Within a mean-field microkinetic model on RPBE//rev-vdW-DF2 (worse than guessing on published processes), thermal ALD of NiAl on Al/Ni-terminated NiAl(110) from Ni(CH2CHCH2)2, then AlH3(N(CH3)3) (doses: 10 Pa for 2 s then 100 Pa for 10 s, with 5 s purges) (remark: this model missed its lab check; growth from the precursor alone may be false; the model has no sink for the precursor's carbon, so any that stays limits growth; the cycles deposit an excess of the co-reactant's metal; the co-reactant alone keeps depositing its own metal) is found to have a net growth per cycle of aluminum at a deposition temperature of 400 °C of 1.1e+07 atoms/nm² and a net growth per cycle of nickel at a deposition temperature of 400 °C of 0.00 atoms/nm².
Within HSE06, CuS2 [Pnnm] (r2SCAN structure, axes c < a < b) is found to have a (ρ₀λ)_a, constant mean free path of 9.63 ×10⁻¹⁶ Ω m², a ρλ along the b axis at constant λ of 14.9 ×10⁻¹⁶ Ω m², a c-axis ρ₀λ figure of merit in the constant-mean-free-path approximation of 13.3 ×10⁻¹⁶ Ω m² and a ρ·λ (constant-MFP model, with ρ taken as 3/Tr σ) of 12.2 ×10⁻¹⁶ Ω m².
Within transition-state theory on optB88-vdW//r²SCAN+rVV10 (no better than guessing on published processes), the initial uptake of tetrakis(dimethylamido)hafnium after the inhibitor butanethiol (100 Pa; a layer with a one-molecule gap in each cell wherever it stays) on WO₃ (amorphous, OH: 4.1 nm⁻², W native oxide model) vs HfO₂ (amorphous, OH: 6.7 nm⁻²) (precursor at 10 Pa) (remark: r2SCAN+rVV10 missed its lab check on sticking probabilities; first steps on ideal surfaces, not a film's selectivity; one patch of a glass that a learned potential made; this approach missed its lab check on selectivity; uptake on HfO2 is rough; uptake on oxidised W is rough) is found to have a log₁₀(r(oxidised W)/r(HfO₂)), T = 150 °C of 0.0, a log₁₀(r(oxidised W)/r(HfO₂)), T = 250 °C of 0.0 and a log₁₀(r(oxidised W)/r(HfO₂)), T = 350 °C of 0.4.
one B atom filling a single Ni vacancy 0.5 Å beneath the Ni/Si-terminated (111) facet of NiSi (axes b < a < c, B relaxes off the site) was studied in rev-vdW-DF2 (remark: this method missed its lab check on pure metals), where its formation energy of substitutional B on the Ni site relative to BH₃(g) − 3/2 H₂(g) and ferromagnetic Ni(s) equals 0.73 eV and its energy change on moving the impurity to this site from an equivalent site 4.0 Å below the surface equals -0.72 eV.
An O atom (bonded to 2 Ga and 1 Zn; 2.79 Å from the defect) at an O vacancy holding one H (charge -1; as H on metal; the missing O was bonded to 1 In, 2 Ga and 1 Zn; nearest metals Ga at 1.8 Å, In at 2.5 Å, Ga at 2.5 Å, Zn at 2.7 Å and Zn at 2.9 Å) in InGaZnO₄ in a low-density amorphous state at 5.53 g/cm³ was studied in r²SCAN (remark: not checked against measurements; a learned potential made the glass; it may ionize in a larger cell; metals trap two of the electrons, and in HSE06 such forms are almost never as stable as charge +1; includes a lasting rearrangement of the glass; without the cell's charged background, about 0.2 eV higher per unit of positive charge; with the core hole its sign may differ), where its O 1s binding energy shift in the initial-state approximation, relative to the O mean in the pristine film equals 0.17 eV and its ΔE_B(O 1s, initial state) with respect to the same site in the defect-free cell equals 0.08 eV.
Within rev-vdW-DF2, the band of the torsion of SH2 bonded to Zn (2 modes per cell) on ZnS(110) (B3 structure) with a partially dissociated H₂S layer (1:1 with surface Zn, one-third present as SH + H) (1.2 nm² cell) (remark: not checked against measurements) is found to have an infrared band strength per cell for out-of-plane polarisation of 4.4 km/mol.
Within r²SCAN on r²SCAN+rVV10 geometries, an antipolar Pbca ZrO₂ (100) slab in vacuum (6 cation layers) (indexed on a 10.1 × 5.3 × 5.1 Å cell, with 2 HF taken up on each face per 27 Å² cell) (remark: not checked against measurements) is found to have a surface energy per unit area (mean of both faces, relative to the crystal and free HF at 0 K) of -0.91 J m⁻², a relative energy ΔE taking the bulk m-phase (P21/c) and isolated HF at 0 K as zero of -214.3 meV per cation, a relative energy of the parent bulk polymorph, referenced to bulk monoclinic P21/c of 39.8 meV per cation and an adsorption energy per HF relative to the bare film (negative if favorable) of -2.331 eV.
polar Pca2₁ orthorhombic Hf₀.₅Zr₀.₅O₂ ((111) film at +2% biaxial strain, one quasi-random Hf16Zr16O64 cell, uniform polarization reversal with the polar and spacer layers swapping roles) was studied in PBEsol (remark: not checked against measurements; another path to the same state is lower), where its barrier height for polarization switching equals 70.7 meV per formula unit.